formula & space group & theory & calculated lowest direct band-gap energy E$_{dir}$ [eV] \\
\hline
trigonal TiSeO & P3$_1$, no. 144 & r2SCAN & 1.649 \\